Calculations on interstitial H near the interface of non-crystalline SiO2 on β-Ga2O3(010) (0.0 Å into the β-Ga2O3 from interface 2, bonded to 1 O at charge +1, bonded to 1 Ga at charge -1) with r2SCAN (remark: one site in one model; one charge is only metastable; the H stays a proton, with its electrons on the stack's own atoms; the same calculation in HSE06 missed its lab check) yield a transition level above valence band of β-Ga2O3 (+1/0) of 3.43 eV and a transition level above valence band of β-Ga2O3 (0/-1) of 3.33 eV.

With PBEsol, we obtain for B_i at the t-MoSi2(110)/3C-SiC(111) CSL interface (Si-terminated SiC) (one solute atom per 0.71 nm², matched at 4:9 surface cells, rotated by 0.1°, SiC strained by -2% and -2.3%) (remark: not checked against measurements; an idealized interface, with no sites tried inside the SiC) a segregation energy from an interstitial site in bulk MoSi2 (negative if bound) (most stable site) of -1.35 eV.

Calculations on the reaction NiCp2* + O* → Ni(Cp)* + cyclo[CH(O)CHCHCHCH]* on Ni(111) with rev-vdW-DF2 (remark: this method puts whole depositions too far uphill) yield a reaction energy (each species adsorbed separately) of -0.73 eV.

Calculations on the reaction W-O + H2O → W-OH + H-O of one molecule with one W-O bond in WO3 (amorphous) (lowest found in a search over such bonds) with r2SCAN+rVV10 (remark: this method missed its lab check on reaction energies; a learned potential made the glass; its cells are open ones, with large voids; the search is unsure in glasses with a metal) yield a reaction energy (from the free gas and the empty glass, negative if favourable) of -1.32 eV.

Calculations on the reaction Si-O + H2 → Si-H + H-O of one molecule with one Si-O bond in low-density amorphous SiO2 (mean over 3 typical bonds) with PBE0-D3(BJ) on r2SCAN+rVV10 geometries (remark: barely checked against measurements; the glass is a bond-switching model; probably about 0.2 eV too low, to judge by coupled cluster on molecules; at some sites the attacked bond doesn't fully break) yield a transition-state energy (relative to the free gas and the empty glass) of 2.50 eV and an activation barrier (from the molecule's lowest state beside the bond) of 2.60 eV.

With LAK on r2SCAN geometries, we obtain for a Zn atom (bonded to 4 O; 3.24 Å from the defect) at an O vacancy holding one H (charge -1; as H on metal; the missing O was bonded to 4 Zn; nearest metals Zn at 1.7 Å, Zn at 1.8 Å, Zn at 2.3 Å, Zn at 3.2 Å and Zn at 3.4 Å) in amorphous In-Zn oxide (In:Zn = 1:2) (remark: such values missed their lab check; a learned potential made the glass; it may ionize in a larger cell; metals trap two of the electrons, and in HSE06 such forms are almost never as stable as charge +1; includes a lasting rearrangement of the glass) a quadrupole coupling C_Q of ⁶⁷Zn of 6.4 MHz.

Calculations on a complex of silicon substituting for aluminum and a vacant nitrogen site in wurtzite AlN (charge +1, spin 1/2, about Cs symmetry, nucleus: N with 1 Si at 1.80 Å and 3 Al at 1.91 to 1.94 Å, 1.8 Å from the atom with the most spin) with r2SCAN on HSE06 geometries (remark: in a test radical the isotropic part was over 25% off the all-electron value) yield an isotropic ¹⁴N hyperfine coupling a of 20.4 MHz and an axial ¹⁴N hyperfine coupling b (A∥ = a + 2b) of 2.44 MHz.

With r2SCAN+rVV10 with HSE06 band edges, we obtain for lithium substituting for aluminum in Al4Sb3As (P-43m) (an ordered alloy) (remark: spin-orbit coupling matters here, and is left out) a transition level above valence band (-1/-2) of 0.61 eV and a transition level below conduction band (-1/-2) of 0.81 eV.